We ran DFT (PBEsol) on Y₃CuZn₂ in P4/mmm, no. 123 and found that its average DOS within approximately ±0.2 eV of the Fermi level is 0.974 states/eV per atom, its G_VRH is 34.32 GPa, its Hill-averaged Young's modulus is 88.50 GPa, its elastic stiffness constant C11 is 105.6 GPa, its elastic stiffness constant C12 is 55.07 GPa and its elastic stiffness constant C13 is 51.56 GPa.

We ran DFT (PBEsol) on Mg₃Hg₃S₄Se₂ in P3m1, no. 156 and found that its ΔHf is -0.8 eV atom⁻¹.

When In₄NP₂As in Pm, no. 6 is calculated with DFT (r2SCAN), the ΔHf is -0.2 eV atom⁻¹.

We ran hybrid DFT (HSE06) on NaYRuH₆ in F4̄3m, no. 216 (remark: doubtful: it includes the strain energy of another functional's geometry) and found that its ΔHf is -0.6 eV atom⁻¹.

When Li₅Cd₄ in P3̄m1, no. 164 (using the Li₅In₄ cell parameters) is calculated with DFT (r2SCAN), the average DOS within approximately ±0.2 eV of the Fermi level is 0.362 states/eV per atom.

We ran hybrid DFT (HSE06) on MgZnSn₂As₄ in Pc, no. 7 and found that its computed bandgap is 1.0 eV.

We ran DFT (PBEsol) on PdAuCuIn in P-1 and found that its a-axis lattice constant is 3.803 angstrom, its b-axis length is 3.984 angstrom, its c-axis length is 4.139 angstrom, its calculated density is 12.76 g cm⁻³, its nearest-neighbor distance averaged over all atoms is 2.751 angstrom and its average nearest-neighbor distance around In (CN = 12) is 2.812 angstrom.

We ran mBEEF on RbSrIrH₆ in F4̄3m, no. 216 and found that its electron effective mass m* is 0.71 m0.

When B₃As₂Sb in I4̄m2, no. 119 (+6.75% [001]/[110] shear strain) is calculated with DFT (PBEsol), the strain-induced change in total energy is 27.16 meV per atom and the shear stress component is 8.597 GPa.

When sinoite (disilicon dinitride oxide) (+1.12% [001]/[100] shear strain) is calculated with DFT (r2SCAN), the computed direct gap Eg,dir is 5.609 eV.

Measurements on unstrained GeO2 (rutile, P42/mnm) find a band gap of 4.68 eV. We ran DD-r2SCANH on rutile germanium dioxide (+4.5% [001]/[100] shear strain) and found that its computed direct gap Eg,dir is 4.680 eV.

When Sc₄Ir₂Pt in R3̄m, no. 166 is calculated with DFT (r2SCAN), the resistivity ρ at 300 K is 16 uOhm cm.

In experiments on WSi2 (hexagonal, P6222), the band gap is 0.4 eV (film, thermal gap from intrinsic region above 800 K, metastable phase, sheet resistivity vs temperature). We ran hybrid DFT (HSE06) on hexagonal tungsten disilicide in P6₂22, no. 180 (+2% equibiaxial strain in (101̄0)) and found that its computed bandgap is 0.3 eV.

Experiment gives Mg2SiO4 (olivine) a refractive index of 1.651 (at 589 nm, mean index). We ran HSE06+BSE on magnesium orthosilicate in P3̄m1, no. 164 and found that its binding energy of the first direct exciton is 0.751 eV and its n_BSE(589 nm) is 1.719.

We ran DFT (PBEsol) on LiFeF4 in I-4 (remark: without LO-TO splitting) and found that its ω_max(Γ) is 618 cm-1.

We ran r2SCAN+rVV10 on Ta2V3Mn in R-3m and found that its average DOS within approximately ±0.2 eV of the Fermi level is 0.407 states/eV per atom.

When BeCdSi₂As₄ in I4̄, no. 82 is calculated with DFT (PBEsol) (remark: without LO-TO splitting), the ω_max(Γ) is 479 cm-1.

When Rh3AsP in I212121 (+2.4% biaxial strain in the (100) plane) is calculated with PET-OMat-S (machine-learned potential) (remark: without LO-TO splitting), the ω_max(Γ) is 359 cm-1.

We ran DFT (PBEsol) on YNi₄Sn in Cmmm, no. 65 and found that its average DOS within approximately ±0.2 eV of the Fermi level is 0.766 states/eV per atom, its G_VRH is 67.68 GPa, its Hill-averaged Young's modulus is 176.6 GPa, its Poisson's ratio νH in the Hill approximation is 0.305, its polycrystalline longitudinal sound velocity is 5.391 km s⁻¹ and its aggregate shear-wave velocity VS is 2.856 km s⁻¹.

When CdMg₃ZnS₂Te₃ in Cm, no. 8 (-2.4% equibiaxial strain in (001)) is calculated with DFT (LDA), the strain-induced change in total energy is 6.219 meV per atom and the average in-plane normal stress (+ tensile, − compressive) is -1.511 GPa.

When ZrZn₃ in P6₃/mmc, no. 194 is calculated with MACE-MPA-0 (machine-learned potential), the volume is 17 Å3/atom.

When Pb3MgS2Se2 in R-3m is calculated with TPSS (remark: doubtful: the gap is so narrow that the bands may be inverted), the directionally averaged hole effective mass (harmonic mean) is 0.216 m0.

We ran DFT (PBEsol) on HfMnFe6Al4 in C2/m (remark: doubtful) and found that its magnetic moment is 0.3 μB per atom.

We ran DFT (PBEsol) on NaIrTe₂ in P6₃/mmc, no. 194 (+0.75% equibiaxial strain in (0001)) (remark: without LO-TO splitting) and found that its ω_max(Γ) is 182 cm-1.